First-principles data

InGaAl2O6 in R3 by GGA-PBE -> volume 10.0 A^3/atom
Al2InGaTeSe3, Sn substituting for Al (next to 1 Ga and 3 Se) in a sheet, 1 in 8 by r2SCAN+rVV10 (remark: doubtful) -> electron work function 4.60 eV
karrooite (MgTi2O5), (001)-oriented surface, t_film = 5.0 Å by revTPSS (remark: doubtful: it includes the strain energy of another functional's geometry) -> surface energy per unit area 1.34 J/m2
Sr2ZrTiO6(100) in I4/m, t_film = 5.7 Å by GGA-PBE -> mean distance to the closest neighbouring atom 2.024 angstrom, vertical distance between the film's topmost and bottommost nuclei 4.819 angstrom, minimum atomic pair distance r_min 1.776 angstrom
Ti3Ta2Si3 in Ama2, Sb substituting for Si (site 3 of 3), 1 in 12 by GGA-PBEsol -> substitution energy E_sub 1.52 eV
cubic MnZrF6 by GGA-PBE -> maximum local spin moment 4.917 μ_B
PbSiGe2 in R3m, substitutional Sb impurity at the Ge site (next to 1 Pb and 3 Si), 1 out of 14 by GGA-PBEsol (remark: doubtful: it includes the strain energy of another functional's geometry) -> substitution energy E_sub 0.36 eV
FeOCl-type TiNI, substitutional Br impurity at the I site, 1 out of 8 by MACE-MPA-0+D3(BJ) (machine-learned potential) -> substitution energy E_sub -0.50 eV
In in P63/mmc, (0001) surface, 5.4 Å film by GGA-PBEsol -> mean distance to the closest neighbouring atom 3.302 angstrom, vertical distance between the film's topmost and bottommost nuclei 2.750 angstrom, minimum atomic pair distance r_min 3.302 angstrom
Al2Se3 in R3, neutral native Se interstitial, 30-atom cell, Al-rich growth conditions by PET-OMat-S (machine-learned potential) -> formation energy 2.47 eV
NbMo2(100) in Fmmm, t_film = 4.8 Å by GGA-PBEsol (remark: doubtful: it includes the strain energy of another functional's geometry) -> surface energy per unit area 3.32 J/m2
Ge7C in P-43m, neutral native C interstitial, 32-atom cell, C-rich growth conditions by PET-OMAD-S (machine-learned potential) -> formation energy 2.05 eV
Au in Fm-3m, (110) surface, 13.0 Å film by r2SCAN+SOC -> D(E) averaged from about 0.2 eV below to about 0.2 eV above EF 0.285 states/eV per atom
MoAl2 in Cmmm, (010) surface, 6.1 Å film by r²SCAN -> electron work function 4.28 eV
Ga2InN3 in P3m1, neutral Ga vacancy (site 2 of 2), 24-atom cell by GGA-PBEsol (remark: doubtful: the moment doesn't fit the electron count, so bands are partly filled on this k-mesh) -> M_tot per cell 2.818 μ_B, maximum local spin moment 0.477 μ_B
thortveitite-type Cd2V2O7(110), t_film = 11.1 Å by GGA-PBE -> ionization energy 7.22 eV